Simulation summary

formula, space group, case, method, remark, activation energy of diffusion at a fixed vacancy concentration [eV]
OsAl, Pm-3m, "Ag migration by the vacancy mechanism, on Al's site, paired with a vacancy of Al", PBEsol on r2SCAN geometries, the same calculation in r2SCAN missed its lab check; an upper bound, 2.62
IrO2, P42/mnm, "vacancy-mediated In diffusion, replacing iridium, with an iridium-site vacancy as its partner", r2SCAN, this method missed its lab check, 4.80
ZrB2, P6/mmm, "vacancy-mediated Au diffusion, replacing zirconium, with a zirconium-site vacancy as its partner", r2SCAN, this method missed its lab check; may not be converged with the cell's size, 4.12
VN, P-6m2, "Cd migration by the vacancy mechanism, on V's site, paired with a vacancy of V", RPBE on r2SCAN geometries, the same calculation in r2SCAN missed its lab check; a structure wasn't relaxed in its final electronic state, 1.90
ScAl, Pm-3m, "Cd migration by the vacancy mechanism, on Al's site, paired with a vacancy of Al", PBEsol on r2SCAN geometries, "the same calculation in r2SCAN missed its lab check; the whole cell distorts, so it may depend on the cell's size; an upper bound", 2.61
HfN, Fm-3m, "vacancy-mediated Ge diffusion, replacing nitrogen, with a nitrogen-site vacancy as its partner", PBEsol on r2SCAN geometries, the same calculation in r2SCAN missed its lab check, 3.49